{"compound": "In3P2Sb", "space_group": "I-4m2, tetragonal", "system": "P = 3 GPa", "method": "PBE0", "calculated minimum direct band gap [eV]": 1.444}
{"compound": "PbSiS2F2", "space_group": "Pmn21", "method": "DFT (LDA)", "calculated minimum direct band gap [eV]": 2.084}
{"compound": "TiVO3", "space_group": "R-3, rhombohedral", "system": "(0001) in-plane biaxial strain of -2%", "method": "DFT-PBE", "remark": "not the ground state", "magnetic moment per atom [μB per atom]": 0.26}
{"compound": "Ag2CuAl2", "space_group": "R3m, rhombohedral", "method": "EAM (force field)", "lowest Γ-point phonon frequency excluding acoustic modes (imaginary reported as negative) [cm-1]": 51.14}
{"compound": "LaBiAl2O6", "space_group": "R32, rhombohedral", "method": "DFT-r2SCAN", "remark": "doubtful: it includes the strain energy of another functional's geometry", "formation energy from the elements [eV atom⁻¹]": -3.00}
{"compound": "Si9Ge3N16", "space_group": "P1, triclinic", "system": "(100) in-plane biaxial strain of -0.5%", "method": "DFT-r2SCAN", "remark": "without LO-TO splitting", "highest-frequency Γ mode without LO–TO splitting [cm-1]": 1041}
{"compound": "Li2NaBi", "space_group": "Fm-3m", "method": "DFT (LDA)", "volume per atom [Å³/atom]": 19.7}
{"compound": "1T-SnSe2", "space_group": "P-3m1", "system": "+1% biaxial strain in the (0001) plane", "method": "MACE-MPA-0+D3(BJ) (machine-learned potential)", "lowest Γ-point phonon frequency excluding acoustic modes (imaginary reported as negative) [cm-1]": 116.1}
{"compound": "LiZnF3", "space_group": "Pm-3m, cubic", "method": "DFT (LDA)", "formation energy from the elements [eV atom⁻¹]": -2.25}
{"compound": "rock-salt KCl", "space_group": "Fm-3m", "experiment": "band gap 8.4 eV (direct)", "method": "B3PW91", "calculated minimum direct band gap [eV]": 7.038}
{"compound": "Y2InGaO6", "space_group": "R3, rhombohedral", "method": "rSCAN", "remark": "doubtful: it includes the strain energy of another functional's geometry", "formation energy from the elements [eV atom⁻¹]": -2.84}
{"compound": "Ga3AlSbAs3", "space_group": "Pm, monoclinic", "method": "DFT-PBEsol", "remark": "doubtful: the gap is so narrow that the bands may be inverted", "electron effective mass m* [m0]": 0.03}